Formula; Space group; Theory; Bulk modulus [GPa]
BaV2SiO8; C2/m; r2SCAN; 66
AmRbSe2; R-3m; r2SCAN+rVV10; 37
CaNi; P63/mmc; r2SCAN+rVV10; 35
La3PtSe2; Immm; r2SCAN+rVV10; 71
N2S2Sn; C2/m; r2SCAN+rVV10; 20
ErAgW2O8; C2/m; r2SCAN; 122
BrOV; Pmmn; r2SCAN+U+rVV10; 44
Al3Sn4Y2; Cmce; r2SCAN; 66
Se3Zr2; Cc; r2SCAN; 69
AsAuN2Ti4; P-6m2; r2SCAN; 189
AgNiZn2; P4/mmm; r2SCAN; 128
CaHfMg14; P4/mmm; r2SCAN; 40
Cu5PdY6; Cmmm; r2SCAN; 78
MgNb4O12V; P1; r2SCAN+U; 116
CuMgGeO4; Imma; r2SCAN; 170
HfLaNO2; I212121; r2SCAN; 185
EuNi5; P6/mmm; r2SCAN; 142
MgS8Zr4; C2/m; r2SCAN; 53
Ca4MnN4; P-1; r2SCAN; 95
PrMgPt; P-62m; r2SCAN; 81
Al8Y3Zr; R3m; r2SCAN; 93
Zr6CoGa2H10; P-62c; r2SCAN; 131
CdHgSe2; Pmn21; r2SCAN+rVV10; 53
Al6Ba2PdZn; R-3m; r2SCAN; 59